crystal & space group & experiment & functional & remark & result \\
\hline
Al1 Ca6 N5 & P6₃/mcm, hexagonal & - & r2SCAN & - & electronic permittivity 5.01; ionic permittivity 8.61; refractive index 2.24; birefringence 0.063; reflectance below the gap 0.146; electronic polarisability 28.3 Å³ per formula unit \\
Tl2GeSe3 & P-1 & - & HSE06 & - & electronic permittivity 8.06; refractive index 2.84; birefringence 0.330; reflectance below the gap 0.230; electronic polarisability 29.2 Å³ per formula unit \\
Sm2Ti2O7 & Fd-3m & - & HSE06 & - & electronic permittivity 4.96; refractive index 2.23; birefringence 0.000; reflectance below the gap 0.145; electronic polarisability 18.2 Å³ per formula unit \\
Ca1 Cr1 Mg2 N4 & Pmn2₁, orthorhombic & - & r2SCAN & - & electronic permittivity 5.43; ionic permittivity 6.14; refractive index 2.33; birefringence 0.059; reflectance below the gap 0.160; electronic polarisability 14.9 Å³ per formula unit \\
F2 Ge2 O1 & C2/m, monoclinic & - & HSE06 & - & electronic permittivity 3.57; refractive index 1.89; birefringence 0.094; reflectance below the gap 0.095; electronic polarisability 8.69 Å³ per formula unit \\
Se3 Sn2 Sr1 & Immm, orthorhombic & - & r2SCAN and r2SCAN+rVV10 & has imaginary modes & electronic permittivity 15.4; refractive index 3.93; birefringence 1.177; reflectance below the gap 0.353; electronic polarisability 33.5 Å³ per formula unit; highest polar longitudinal frequency 186 cm-1 \\
Cu3 Nb1 Se2 Te2 & Cmm2, orthorhombic & - & HSE06 & - & electronic permittivity 7.47; refractive index 2.73; birefringence 0.142; reflectance below the gap 0.215; electronic polarisability 31.2 Å³ per formula unit \\
Ba1 In1 O4 Y1 & P2₁/c, monoclinic & - & r2SCAN & - & electronic permittivity 4.07; ionic permittivity 13.1; refractive index 2.02; birefringence 0.023; reflectance below the gap 0.114; electronic polarisability 13.0 Å³ per formula unit \\
Cl4 Mn1 Na2 & Pbam, orthorhombic & - & r2SCAN+U and HSE06 & - & electronic permittivity 2.72; ionic permittivity 4.83; refractive index 1.65; birefringence 0.041; reflectance below the gap 0.060; electronic polarisability 13.8 Å³ per formula unit \\
wurtzite-derived orthorhombic ZnSnN₂ & Pna2₁, orthorhombic & - & r2SCAN & - & electronic permittivity 7.58; ionic permittivity 4.99; refractive index 2.75; birefringence 0.049; reflectance below the gap 0.218; electronic polarisability 8.84 Å³ per formula unit \\
Sr8P5F & I-4 & - & r2SCAN and r2SCAN+rVV10 & has imaginary modes & electronic permittivity 6.69; refractive index 2.59; birefringence 0.082; reflectance below the gap 0.196; electronic polarisability 60.0 Å³ per formula unit; highest polar longitudinal frequency 301 cm-1 \\
tetragonal FeCr₂O₄ & - & FeCr2O4 (chromite, Fd-3m): refractive index 2.16 (at 589 nm, cubic) & HSE06 & - & electronic permittivity 4.87; refractive index 2.21; birefringence 0.145; reflectance below the gap 0.142; electronic polarisability 9.96 Å³ per formula unit \\
LiCa3SbO6 & R-3c & - & HSE06 & - & electronic permittivity 3.28; refractive index 1.81; birefringence 0.015; reflectance below the gap 0.083; electronic polarisability 14.2 Å³ per formula unit \\
Lu1 S2 Tl1 & R3̄m, rhombohedral & - & r2SCAN & - & electronic permittivity 6.72; ionic permittivity 17.6; refractive index 2.59; birefringence 0.134; reflectance below the gap 0.197; electronic polarisability 15.7 Å³ per formula unit \\
VSbO4 & Pnna & - & r2SCAN & has imaginary modes & electronic permittivity 6.39; refractive index 2.53; birefringence 0.224; reflectance below the gap 0.188; electronic polarisability 11.5 Å³ per formula unit; highest polar longitudinal frequency 896 cm-1 \\
ScNbO4 & C2/c & - & r2SCAN & - & electronic permittivity 5.16; ionic permittivity 23.4; refractive index 2.27; birefringence 0.165; reflectance below the gap 0.151; electronic polarisability 9.12 Å³ per formula unit \\
MnSnRuO6 & P42nm & - & PBEsol+U & - & electronic permittivity 8.92; ionic permittivity 9.27; refractive index 2.99; birefringence 0.275; reflectance below the gap 0.248; electronic polarisability 16.6 Å³ per formula unit \\
Cu1 F6 Mg1 Zn1 & P4₂nm, tetragonal & - & r2SCAN and HSE06 & - & electronic permittivity 2.23; ionic permittivity 4.21; refractive index 1.49; birefringence 0.011; reflectance below the gap 0.039; electronic polarisability 6.99 Å³ per formula unit \\
O4 V1 Zr1 & C2/m, monoclinic & - & HSE06 & - & electronic permittivity 4.30; refractive index 2.07; birefringence 0.096; reflectance below the gap 0.122; electronic polarisability 9.86 Å³ per formula unit \\
F1 Mo2 O7 Sc1 & P2/c, monoclinic & - & HSE06 & - & electronic permittivity 4.00; refractive index 2.00; birefringence 0.169; reflectance below the gap 0.111; electronic polarisability 17.2 Å³ per formula unit \\
Br1 O12 Sr5 V3 & P6₃/m, hexagonal & - & r2SCAN & - & electronic permittivity 3.38; ionic permittivity 7.46; refractive index 1.84; birefringence 0.011; reflectance below the gap 0.087; electronic polarisability 35.6 Å³ per formula unit \\
Ge1 P2 S6 & R3, rhombohedral & - & HSE06 & - & electronic permittivity 6.48; refractive index 2.55; birefringence 0.539; reflectance below the gap 0.190; electronic polarisability 29.5 Å³ per formula unit \\
hexagonal BaBr₂ & P6̄2m, hexagonal & BaBr2 (Pnma): refractive index 1.793 (at 589 nm) & HSE06 & - & electronic permittivity 3.47; refractive index 1.86; birefringence 0.024; reflectance below the gap 0.091; electronic polarisability 10.8 Å³ per formula unit \\
F4 Na1 Tl1 & P3₁21, trigonal & - & r2SCAN & - & electronic permittivity 2.62; ionic permittivity 6.16; refractive index 1.62; birefringence 0.008; reflectance below the gap 0.056; electronic polarisability 6.64 Å³ per formula unit \\
Ca1 F4 H2 & Fddd, orthorhombic & - & HSE06 & - & electronic permittivity 1.95; refractive index 1.40; birefringence 0.069; reflectance below the gap 0.027; electronic polarisability 4.23 Å³ per formula unit \\
As1 Cd1 Na1 O4 & Pnma, orthorhombic & - & HSE06 & - & electronic permittivity 2.92; refractive index 1.71; birefringence 0.018; reflectance below the gap 0.068; electronic polarisability 8.92 Å³ per formula unit \\
Ca7 N9 Nb1 Si2 & P2₁/m, monoclinic & - & r2SCAN & - & electronic permittivity 5.26; ionic permittivity 16.5; refractive index 2.29; birefringence 0.085; reflectance below the gap 0.154; electronic polarisability 37.3 Å³ per formula unit \\
K2MnCl6 & Fm-3m & - & r2SCAN+U and HSE06 & - & electronic permittivity 3.35; ionic permittivity 3.89; refractive index 1.83; birefringence 0.000; reflectance below the gap 0.086; electronic polarisability 24.0 Å³ per formula unit \\
Ga1 Ir2 Sb1 Ta2 & I4̄2d, tetragonal & - & r2SCAN & - & electronic permittivity 16.9; ionic permittivity 8.05; refractive index 4.11; birefringence 0.011; reflectance below the gap 0.370; electronic polarisability 22.8 Å³ per formula unit \\
Sr2OI2 & Ibam & - & r2SCAN and r2SCAN+rVV10 & - & electronic permittivity 3.72; ionic permittivity 5.48; refractive index 1.93; birefringence 0.024; reflectance below the gap 0.101; electronic polarisability 17.7 Å³ per formula unit \\
Sr3Si4P6 & P21/m & - & r2SCAN & has imaginary modes & electronic permittivity 8.44; refractive index 2.91; birefringence 0.177; reflectance below the gap 0.238; electronic polarisability 50.0 Å³ per formula unit; highest polar longitudinal frequency 517 cm-1 \\
O4 Ti1 Zr1 & I4₁/a, tetragonal & O4 Ti1 Zr1 (Pbcn): refractive index 2.2 (film, at 500 nm) & HSE06 & - & electronic permittivity 5.07; refractive index 2.25; birefringence 0.158; reflectance below the gap 0.148; electronic polarisability 8.87 Å³ per formula unit \\